Crystal & Space group & System & Functional & Remark & Result \\
\hline
amorphous In-Ga-Zn oxide (In:Ga:Zn = 1:3:6) & - & O atom (bonded to 1 Ga and 3 Zn; 2.73 Å from the defect) at an O vacancy (charge +2; the missing O was bonded to 1 Ga and 3 Zn; nearest metals Zn at 1.9 Å, Zn at 2.4 Å, Ga at 2.8 Å, Zn at 3.0 Å and Zn at 3.1 Å) & r2SCAN meta-GGA & such values missed their lab check; a learned potential made the glass & quadrupole coupling C_Q of ¹⁷O 4.86 MHz; field-gradient asymmetry η 0.36 \\
ionizing collision of an electron with a free PO₂Cl molecule producing PO₂ + Cl⁺ + 2e & - & - & B2GP-PLYP-D3(BJ)//ωB97X-D3(BJ) & not checked against measurements & thermochemical threshold energy at 0 K 16.25 eV \\
tetragonal PbTiO₃(001) thin film (space group P4mm) with platinum (001) top and bottom electrodes shorted together & - & 17 cation planes thick, ending in PbO, fcc Pt strained to fit the film, abrupt single-domain model, with Ca in place of all the outermost cations at its top interface, polarized away from the top interface & r2SCAN+rVV10 & not checked against measurements & out-of-plane polarization in the film's middle as a share of the bulk's 91 % \\
bare Mo(110) & - & ordered monolayer of the phosphonic acid C6H6F9O3P (R-PO(OH)2 → RPO3H* + ½ H2, R = 1H,1H,2H,2H-perfluorohexyl), 2.38 molecules per nm², 1 per cell & optB88-vdW on rev-vdW-DF2 geometries & this kind of calculation missed its lab check; such changes were mostly too negative; noisy by about 0.05 eV & change in work function on coating 0.00 eV \\
V_O near the Al₂O₃/4H-SiC(0001) interface & - & depth 1.8 Å in a-Al₂O₃ from interface 2 with the C face (000-1) of 4H-SiC, site with 3 Al neighbours & TASK & one site in one model; shallow levels aren't counted; includes a wider rearrangement of the stack; a lower structure may be missing & stable charge with the Fermi level at the VBM of 4H-SiC 2 e; stable charge with the Fermi level at the CBM of 4H-SiC -2 e \\
single oxygen vacancy with 2 extra F near the amorphous SiO₂/amorphous InGaZnO₄ heterointerface (model 2) & - & a-SiO₂ side of interface 1, d = 5.7 Å & r2SCAN meta-GGA & one site in one model; not checked against measurements & passivation reaction energy (negative if exothermic) exchanging atoms with F2 molecules (Fermi level at mid-gap of amorphous InGaZnO4) -9.24 eV; passivation reaction energy (negative if exothermic) from 2 HF, releasing H2 (Fermi level at mid-gap of amorphous InGaZnO4) -3.60 eV \\
bare Ru(0001) & - & benzenethiol adsorbed, 1.01 nm² cell, gas at 10 Pa & transition-state theory on rev-vdW-DF2//r2SCAN+rVV10 & this method missed its lab check on desorption & log10 of the equilibrium fractional coverage by the intact molecule, ignoring reactions (250 °C) 0.0 \\
gas-phase reaction RuO3 → RuO + O2 & - & - & transition-state theory on PBE0-D3(BJ) with Lindemann falloff & the same calculation in ωB97M-V missed its lab check on main-group rates; the saddle lies below the separated products; spin-orbit coupling is treated only roughly; the products need a change of spin & log10 of an upper bound on the rate constant in s⁻¹ (300 °C, in 100 Pa of N2) -21.7 \\
AlHCl_ads → AlCl_ads + H_ads on aluminum-terminated RuAl(100) & - & - & r2SCAN+rVV10//rev-vdW-DF2 & the same calculation in rev-vdW-DF2 missed its lab check & activation barrier from the adsorbed reactant 1.16 eV \\
Rh & Fm-3m & lanthanum on the rhodium sublattice at the γ_us configuration for (111) slip by 1/6[11-2] & r2SCAN meta-GGA & - & Bader charge of La (on the site nearest the fault plane) 1.21 e; distance from La to its nearest atom (on the site nearest the fault plane) 2.716 Å; Bader charge of La (far from the fault) 1.19 e; distance from La to its nearest atom (far from the fault) 2.765 Å; relaxation volume (far from the fault) 13.2 Å³ \\
interstitial H₂ molecule in 1:1:4 amorphous In-Ga-Zn oxide (ratio In:Ga:Zn) & - & - & DD-PBE0 & a learned potential made the glass; not checked against measurements & standard deviation over sites beside voids of the lowest single-hop barrier (charge 0, from H2 to one H on metal and a hydroxyl) 0.19 eV; standard deviation over sites beside voids of the lowest single-hop barrier (charge 0, H2 moves to another place) 0.25 eV \\
amorphous InGaZnO4 (cooled at 270 K/ps) & - & O atom (bonded to 2 In and 1 Ga; 3.21 Å from the defect) at interstitial H (charge -1; as H on metal; nearest metals Ga at 1.7 Å, Zn at 1.8 Å, Zn at 2.6 Å, In at 3.0 Å and Ga at 3.1 Å) & r2SCAN meta-GGA & not checked against measurements; a learned potential made the glass; usually not the lowest form at this charge; without the cell's charged background, about 0.2 eV higher per unit of positive charge; with the core hole its sign may differ & initial-state O 1s binding-energy shift (relative to its element's mean in the defect-free film) -0.37 eV; initial-state O 1s binding-energy shift (relative to the same atom without the defect) -0.09 eV \\